| formula | case | functional | remark | energy of removal at the most favourable site found, using surface ligands where any are needed [eV] |
|---|---|---|---|---|
| Ge(100) slab with O surface coverage of 3.1 atoms per square nanometre, built from the bare p(2×2) surface with buckled dimers | removal of one surface atom as Ge(g), periodic surface cell, 1.28 nm² in area | r2SCAN+rVV10 | not checked against measurements; a rebuilt layer, which a real surface needn't reach; an upper bound | 4.39 |